DFT results

HfO2 [Pca21], Ti on Hf's site next to interstitial O, charge +1, spin 1/2, about C1 symmetry, nucleus: O with 1 Ti at 2.04 Å and 2 Hf at 2.04 to 2.17 Å, 2.43 Å from the atom with the most spin
functional: hybrid DFT (HSE06)
remark: this charge is never the stable one; the electron may be partly the host's own
principal ¹⁷O hyperfine value (smallest in size): 1.90 MHz
principal ¹⁷O hyperfine value (middle in size): 2.45 MHz
principal ¹⁷O hyperfine value (largest in size): -12.5 MHz
core-polarization part of the isotropic ¹⁷O hyperfine coupling: 3.78 MHz

sphalerite ZnTe, Gd incorporated on the Zn sublattice (GdZn), in the growth that favours it most, with chemical potentials relative to the elements of -2.63 eV for Gd and -0.03 eV for Zn
functional: r²SCAN+rVV10 with HSE06 band edges + a polaron self-interaction correction
remark: the guest's 4f shell is frozen; not checked against measurements
formation energy with Fermi level at valence band top (charge 0): 2.52 eV

Mo(110), with half a layer of O in threefold hollows (2×1), C atom (in C11H19O2; bonded to 3 H and C; one of 6 alike) of reacted 2,2,6,6-tetramethyl-3,5-heptanedione (enol) (split into C11H19O2 (on Mo) and H (on O)), coverage 0.55 per nm²
functional: r²SCAN on r²SCAN+rVV10 geometries
remark: other products may be lower
Bader charge of C (ground state): -0.05 e
Bader charge of C (with the core hole, counting its charge): -1.09 e
adsorbate's gain of Bader electrons with the core hole (which overstates the charge transfer): 0.49
range of the initial-state C 1s shifts over the like atoms (highest less lowest): 0.37 eV

h-BN [P6$_{3}$/mmc, no. 194], Si–Al defect pair (SiB–AlB), at the measured lattice, charge 0, spin 1/2, about C1 symmetry, nucleus: Al with 4 N at 1.75 to 2.07 Å, part of the defect, 2.78 Å from the atom with the most spin
functional: PBEsol on HSE06 geometries
remark: the isotropic part lacks core polarization
isotropic ²⁷Al hyperfine coupling a: -3.52 MHz
axial ²⁷Al hyperfine coupling b (A∥ = a + 2b): 0.68 MHz

dimerized Si(100) slab (2×1 reconstruction, one terminal H per dimer atom), band of the symmetric C-H stretch of CH3 bonded to N (2 modes per cell) at the reacting site after the step Si-H* + Mo(NtBu)2(NMe2)2 → Si-Mo(NtBu)2(NMe2)* + HNMe2, 1.2 nm² cell
functional: rev-vdW-DF2
remark: the product may have lower forms
mean length of the stretching bonds: 1.108 Å

HfO$_{2}$ with the monoclinic P21/c structure, La acceptors on 6.25% of the cation sublattice, O-site vacancies (1.56%) providing charge compensation, clamped to the polar phase's (111) plane at +1% biaxial strain, in its own lowest orientation, one quasi-random Hf30La2O63 cell
functional: HSE06 on r²SCAN+rVV10 geometries
remark: not checked against measurements
highest filled level relative to the polar Pca21 film's (aligned at the anions): -0.07 eV
lowest empty level relative to the polar Pca21 film's (aligned at the anions): -0.02 eV

Ni$_{3}$Si [Pm-3m, no. 221], Ag dissolved, rich limits set by the pure elements or spontaneous vacancies, ignoring other compounds
functional: PBEsol on r²SCAN geometries
remark: not checked against measurements
equilibrium activation energy of diffusion as an interstitial, from its most stable site (Ni-rich): 5.25 eV
equilibrium activation energy of diffusion as an interstitial, from its most stable site (Si-rich): 5.64 eV

B4 ZnO, Fe at an interstitial site ($\mathrm{Fe_{i}}$), charge +3, 5 unpaired electrons
functional: DFT (r2SCAN)
on-site force constant of Fe (softest direction): 13.1 eV/Å²
on-site force constant of Fe (intermediate direction): 17.7 eV/Å²
on-site force constant of Fe (stiffest direction): 29.0 eV/Å²

cubic TaC, vacancy–In defect pair (VTa–InTa), in the lowest form on its migration path
functional: DFT (r2SCAN)
remark: a rival form or path lies close; not checked against measurements
relaxation volume: 1.8 Å³

amorphous Ga2O3, Ga atom (bonded to 5 O; 2.94 Å from the defect) at interstitial H (charge -1; as a hydroxyl; nearest metals Ga at 2.4 Å, Ga at 2.6 Å, Ga at 2.8 Å, Ga at 2.8 Å and Ga at 2.9 Å)
functional: LAK on r²SCAN geometries
remark: such values missed their lab check; a learned potential made the glass; metals trap two of the electrons
quadrupole coupling C_Q of ⁷¹Ga: 19.9 MHz

α-cristobalite SiO2(101) with 4.9 single silanols per nm², band of the rock of CH3 bonded to C (mixed with the C-C stretch of CH3 bonded to C; 2 modes per cell) at the reacting site after the step O-SiMe3* + SiH2(NEt2)2 → O-SiH2(NEt2)* + SiMe3(NEt2) (earlier: SiMe3(NMe2) binds at O-H and loses NMe2 as HNMe2), 1.6 nm² cell
functional: r²SCAN+rVV10
remark: such values missed their lab check in r2SCAN+rVV10; the product may have lower forms
harmonic wavenumber of the band's lowest mode: 1106 cm-1
harmonic wavenumber of the band's highest mode: 1124 cm-1
harmonic wavenumber (as seen by a field normal to the surface): 1123 cm-1
harmonic wavenumber (as seen by a field parallel to the surface): 1110 cm-1

hydrolysis of the Ge–O bond in the GeO cluster model Ge(OH)-OGeOH by H2O in aqueous solution, 3 further explicit waters, in pure water, associative path
functional: ωB97M-V/C-PCM//B3LYP-D4
remark: this method missed its lab check
Gibbs energy of the reactant complex relative to the separated reactants (25 °C): 22.2 kJ/mol
Gibbs energy of the first intermediate relative to the separated reactants (adduct, 25 °C): -10.8 kJ/mol
Gibbs energy of the second transition state relative to the separated reactants (3 H transfers, 25 °C): 29.3 kJ/mol
Gibbs energy of the second intermediate relative to the separated reactants (adduct, 25 °C): -1.8 kJ/mol
Gibbs energy of the third transition state relative to the separated reactants (Ge-O forms and Ge-O breaks, 25 °C): 15.7 kJ/mol
Gibbs energy of the product complex relative to the separated reactants (25 °C): 0.2 kJ/mol

C [Fd-3m], Se on C's site at the intrinsic stacking fault on (111), charge 0
functional: r²SCAN (VASP)
relaxation volume (far from the fault): 13.0 Å³

one C atom on free-standing monolayer 1H-MoS2 with two S vacancies, one in each face and as close as they can be, at the transition state for passing through
functional: HSE06-D3(BJ) on r²SCAN+rVV10 geometries
theoretical gap between the filled and empty levels at Γ (in a periodic sheet of 79 atoms): 1.53 eV

gas-phase dissociative ionization e⁻ + BBr3(NHMe2) → BBr3⁺ + HNMe2 + 2 e⁻
functional: PBE0-D3(BJ)//ωB97X-D3(BJ)
remark: not checked against measurements
thermochemical threshold energy at 0 K: 11.67 eV

first transition state in the aqueous cleavage of the Si-O bond of Si(OSiH3)2(SiH3)-OSiH3 (a cluster model of silicon's native oxide) by H3PO4, 3 further explicit waters, etchant at 1 mol/L, associative path; at this point: Si-O forms
functional: ωB97M-V/SMD//B3LYP-D4
Si-O Wiberg bond order (bond to the leaving group): 0.60
intrinsic atomic orbital charge on the central Si: 1.46 e
intrinsic atomic orbital charge on the leaving O: -1.02 e
Si-O Wiberg bond order (forming bond): 0.27

HfB$_{2}$ [P6/mmm, no. 191], vacancy-mediated migration of Ni, on Hf's site, paired with a vacancy of Hf, rich limits set by the pure elements or spontaneous vacancies, ignoring other compounds
functional: DFT (r2SCAN)
remark: this method missed its lab check; may not be converged with the cell's size; a lower path may be missing; diffusion in real samples may be far faster
activation energy of diffusion with equilibrium vacancies (Hf-rich): 9.27 eV
activation energy of diffusion with equilibrium vacancies (B-rich): 6.06 eV

Ge(100)-(2×1) with one OH and one H coadsorbed on each dimer in a non-alternating arrangement along the row, C atom (in C2H5Zn; bonded to 2 H, C and Zn) of the adsorbed product of the step O-H* + ZnEt2 → O-ZnEt* + C2H6, coverage 0.78 per nm²
functional: r²SCAN ΔSCF on r²SCAN+rVV10 geometries
remark: its lab check passed, but had no case like this; the product may have lower forms
core-level C 1s binding energy (from the vacuum level of the adsorbate-free surface, calibrated to one measured line): 288.42 eV

hydroxylated α-Al2O3(0001), with 15.3 bridging OH per nm², Cl atom (in ClZr; bonded to Zr) of the adsorbed product of the step O-H* + (O)2ZrCl2* → (O)3ZrCl* + HCl (earlier: ZrCl4 binds at O-H and loses Cl as HCl, then the grafted group loses Cl as HCl to another O-H), coverage 0.73 per nm²
functional: PBEsol ΔSCF on r²SCAN+rVV10 geometries
remark: not checked against measurements; the product may have lower forms
core-level Cl 2p3/2 binding-energy shift (relative to Cl bonded to Zr in gaseous ZrCl4): -3.18 eV

rutile SnO$_{2}$ [P4$_{2}$/mnm, no. 136], Fe at an interstitial site ($\mathrm{Fe_{i}}$), in the lowest form on its migration path
functional: DFT (r2SCAN)
remark: the supercell may bias an open shell's anisotropy; not checked against measurements
lowest principal value of the elastic dipole (positive if it expands the crystal) (charge +3, Fermi level at the valence band top): 8.2 eV
middle principal value of the elastic dipole (positive if it expands the crystal) (charge +3, Fermi level at the valence band top): 10.3 eV
highest principal value of the elastic dipole (positive if it expands the crystal) (charge +3, Fermi level at the valence band top): 18.7 eV

amorphous Ta$_{2}$O$_{5}$ with 4.7 OH groups per square nanometer, reaction O-Zr(NEtMe)3* + H2O → O-Zr(NEtMe)2(OH)* + HNEtMe (co-reactant's ligand exchange; following O-H* + Zr(NEtMe)4 → O-Zr(NEtMe)3* + HNEtMe; the grafted Zr is bonded to one O and one OH of the surface), 1.27 nm² cell
functional: ωB97M-V//r²SCAN+rVV10
remark: r2SCAN+rVV10 missed its lab check on barriers; a barrierless path may exist; a higher saddle may lie on the way; a lower path may exist; one patch of a glass that a learned potential made; other bonds change too; the path ends above the lowest product, and the step's own rise may be far lower; the saddle covers only a later part of the step
overall barrier (largest rise from any state to a later one, desorption included): 1.06 eV

RuTi [Pm-3m, no. 221], O at an interstitial site ($\mathrm{O_{i}}$), under 1 bar each of H2O and H2, if no compound forms
functional: RPBE on rescaled r²SCAN geometries
remark: not checked against measurements
log10 of the solubility in O atoms per host atom (100 °C): -17.9
log10 of the solubility in O atoms per host atom (400 °C): -10.7
log10 of the solubility in O atoms per host atom (800 °C): -7.2

reaction Co(acac)3* → Co(acac)2* + acac* on Si-terminated CoSi2(111) precovered with 6.1 H per nm², 1.49 nm² cell, acac: acetylacetonate
functional: harmonic transition-state theory on optB88-vdW//rev-vdW-DF2
remark: the same calculation in rev-vdW-DF2 missed its lab check on clean surfaces' barriers; DFT didn't follow the whole path; may be too fast, as any rise to the separated fragments isn't counted
log10 of the forward rate constant in s⁻¹ (200 °C): 5.6
log10 of the forward rate constant in s⁻¹ (300 °C): 7.2
log10 of the forward rate constant in s⁻¹ (400 °C): 8.2
log10 of the reaction probability per collision from the gas (300 °C, if the layer doesn't block it): -6.4

luzonite Ga$_{0.75}$Al$_{0.25}$As [P-43m, no. 215], P incorporated on the Al sublattice (PAl), an ordered alloy
functional: hybrid DFT (HSE06)
highest stable charge: 2 e
lowest stable charge: 0.00 e

In-Ga-Zn oxide (amorphous, 10:1:1 metal atomic ratio), 10 O atoms (those within 4 Å of the defect) at an O vacancy (charge +2; the missing O was bonded to 3 In; nearest metals In at 1.8 Å, In at 2.4 Å, In at 2.5 Å, In at 3.2 Å and In at 3.3 Å)
functional: DFT (r2SCAN)
remark: not checked against measurements; a learned potential made the glass; without the cell's charged background, about 0.2 eV higher per unit of positive charge
mean initial-state O 1s binding-energy shift (relative to the same atoms without the defect): 0.12 eV

amorphous Si2N2O with 1.7 NH2, 3.4 OH and 3.4 NH per nm², etch step (*N)(*O)2SiF + HF(g) + NH3(g) → (*N)(*O)SiF2 + *OH + NH3(g) (HF breaking the Si-O back bond, with NH3 as the proton's relay), at the Si that starts bonded to F at 1.59, O at 1.62, O at 1.62 and N at 1.70 Å, whose 1.62 Å bond breaks, 1.18 nm² cell
functional: HSE06-D3(BJ)//r²SCAN+rVV10
remark: r2SCAN+rVV10 missed its lab check on barriers; a higher saddle may lie on the way; a proton is already shared or passed in the adsorbed state; its edge-sharing tetrahedra may be unusually reactive; one patch of a glass that a learned potential made; one site of one small amorphous model; the saddle covers only a later part of the step; the surface is metastable, as it has a lower form
activation barrier (from the adsorbed state): 0.77 eV
overall barrier (largest rise from any state to a later one, desorption included): 1.30 eV

TiAlN$_{2}$ [I4$_{1}$/amd, no. 141], Ar interstitial migration, at rest Ar takes a site of N and pushes that atom out, in the fastest direction, within the (001) plane, under 1 bar of Ar, as if the solution stayed dilute and no compound formed
functional: PBEsol + harmonic transition-state theory on rescaled r²SCAN geometries and vibrations
remark: not checked against measurements; the small cell strains the interstitial, raising its energy; the small cell strains the saddle, raising its energy
log10 of the permeability in atoms/(m s) (100 °C): -200.5
log10 of the permeability in atoms/(m s) (400 °C): -104.3
log10 of the permeability in atoms/(m s) (800 °C): -59.7

amorphous indium-gallium oxide (1:5 In:Ga), O atom (bonded to 1 In and 3 Ga; to 3 Ga without the defect; 2.55 Å from the defect) at an O vacancy holding two H (charge +2; as one H on metal and a hydroxyl; the missing O was bonded to 1 In and 2 Ga; nearest metals Ga at 1.8 Å, Ga at 1.9 Å, In at 2.3 Å, Ga at 3.1 Å and Ga at 3.3 Å)
functional: LAK on r²SCAN geometries
remark: such values missed their lab check; a learned potential made the glass
quadrupole coupling C_Q of ¹⁷O: 3.34 MHz

the gas-phase protolysis Ni(CH2CHCH2)Cp + CH3CH2OH → Ni(CH2CHCH2)(CH3CH2O) + CpH
functional: transition-state theory with Eckart tunneling on r²SCAN-D4//ωB97X-D3(BJ)
remark: the same calculation in ωB97M-V missed its lab check on rates
log10 of the rate constant in cm³ molecule⁻¹ s⁻¹ (100 °C, high-pressure limit): -26.6
log10 of the rate constant in cm³ molecule⁻¹ s⁻¹ (200 °C, high-pressure limit): -22.9
log10 of the rate constant in cm³ molecule⁻¹ s⁻¹ (300 °C, high-pressure limit): -21.1
log10 of the rate constant in cm³ molecule⁻¹ s⁻¹ (400 °C, high-pressure limit): -20.0

In-Ga-Zn oxide (amorphous, 5:1:6 metal atomic ratio), O atom (bonded to 2 In and 1 Ga; 2.94 Å from the defect) at an O vacancy (charge +2; the missing O was bonded to 3 In; nearest metals In at 2.1 Å, In at 2.3 Å, In at 2.4 Å, In at 3.0 Å and In at 3.2 Å)
functional: DFT (r2SCAN)
remark: not checked against measurements; a learned potential made the glass; without the cell's charged background, about 0.2 eV higher per unit of positive charge; with the core hole its sign may differ
initial-state O 1s binding-energy shift (relative to its element's mean in the defect-free film): 0.36 eV
initial-state O 1s binding-energy shift (relative to the same atom without the defect): 0.27 eV

bare ruthenium (0001) substrate, loss peak (mostly the Si-H stretch of SiH bonded to three Ru) in the infrared difference spectrum (after less before, reacting groups only, field normal to the surface, 20 cm-1 line width) of the step SiH2* → SiH* + H* (earlier: SiH4 dissociates at its bond to H, then the fragment gives H to the face), 1.0 nm² cell
functional: r²SCAN+rVV10
remark: such values missed their lab check in r2SCAN+rVV10; one H had left the Si atom beforehand, which the equation doesn't show; the product may have lower forms
harmonic wavenumber: 2161 cm-1

WSe2 [P63/mmc], 2H polytype, in shear on (10-10) along [-12-10], other stresses relaxed
functional: rev-vdW-DF2
true shear stress (at 21% shear strain): 9.23 GPa
true shear stress (at 22.8% shear strain): 9.07 GPa
true shear stress (at 24.5% shear strain): 8.79 GPa